Ti6WSn (space group Amm2, #38) by DFT-r2SCAN (remark: metallic, and in good metals electrons carry most of the heat) => Pugh ratio (K/G) 2.66, longitudinal wave speed cL 5.19 km s⁻¹, shear wave velocity 2.60 km s⁻¹, mean acoustic wave velocity 2.91 km s⁻¹, Debye temp. 335 K, minimum lattice thermal conductivity κ_min 0.86 W/m-K
Ni2Pt3O8 (space group C2/m) by r2SCAN+U => occupation n_3d per Ni atom 8.2, occupied Ni 3d band center relative to the valence band maximum -3.77 eV, occupation n_5d per Pt atom 7.6, occupied Pt 5d band center relative to the valence band maximum -4.12 eV, occupation n_2p per O atom 4.9, occupied O 2p band center relative to the valence band maximum -4.43 eV
bcc As by DFT-r2SCAN => interband imaginary permittivity ε″ at 0.5 eV 8.8, interband imaginary permittivity ε″ at 0.75 eV 14, interband imaginary permittivity ε″ at 1 eV 19, interband imaginary permittivity ε″ at 1.25 eV 23, interband imaginary permittivity ε″ at 1.5 eV 31, interband imaginary permittivity ε″ at 2 eV 34
BaHgNpBr6 (space group P312, #149) by r2SCAN+rVV10 => Bader volume averaged over Ba sites 29.4 Å^3, Bader volume averaged over Hg sites 42.6 Å^3, Bader volume averaged over Np sites 19.7 Å^3, Bader volume averaged over Br sites 42.2 Å^3
PdGa2Br8 (space group C2/m) by r2SCAN+rVV10 shifted to the HSE06 gap => refractive index at 30° from [001] at a wavelength of 589 nm 1.93, n (E ∥ b, λ = 589 nm) 2.07, refractive index at 589 nm in a direction 34° from the a axis 2.25
La6SiSb2Te3 (space group C2/m) by r2SCAN+rVV10 => shortest La–Si distance 3.05 Å, shortest La–Sb distance 3.19 Å, shortest La–Te distance 3.25 Å
Mn2VSbO6 (space group P21/c) by r2SCAN+U => occupation n_5p per Sb atom 1.1, occupied Sb 5p band center relative to the valence band maximum -6.36 eV, occupation n_2p per O atom 5.1, occupied O 2p band center relative to the valence band maximum -4.09 eV
MnPd12Sb3 (space group P4/mmm) by DFT-r2SCAN => maximum spin moment within an atomic sphere 4.28 μB
YMgRh4Sb2 (space group R-3m, #166) by DFT-r2SCAN => occupation n_4d per Y atom 2.0, centre of gravity of the occupied Y 4d states with respect to the Fermi energy -2.70 eV, occupation n_4d per Rh atom 8.6, centre of gravity of the occupied Rh 4d states with respect to the Fermi energy -2.66 eV, occupation n_5s per Sb atom 1.5, centre of gravity of the occupied Sb 5s states with respect to the Fermi energy -10.87 eV
Ba3Ir4Zn2 (space group C2/m) by DFT-r2SCAN => Ba 5d PDOS at EF (states/eV/Ba atom) 0.35, Ir 5d PDOS at EF (states/eV/Ir atom) 0.84, Zn 3d PDOS at EF (states/eV/Zn atom) 0.015
ScNb5Mo6 (space group Immm, #71) by DFT-r2SCAN => ratio of absorption cross-section to particle volume for a small sphere suspended in water at wavelengths of 400 to 700 nm 13 μm²/μm³, ratio of absorption cross-section to particle volume for a small sphere suspended in water at wavelengths of 700 to 1350 nm 3.5 μm²/μm³
Heusler LiAg2In by DFT-r2SCAN => reflection dip wavelength λ_dip 460 nm, reflectivity at the bottom of the spectral dip 29 %